Calculated properties

W on Ga's site with added H near the interface of amorphous Al2O3 on amorphous InGa3Zn2O8 (6.3 Å into the amorphous InGa3Zn2O8 from interface 1) was studied in HISS (remark: one site in one model; includes a wider rearrangement of the stack; an unsure charge correction; the same calculation in HSE06 missed its lab check), where its transition level above valence band of amorphous InGa3Zn2O8 (+4/+3) equals 2.72 eV.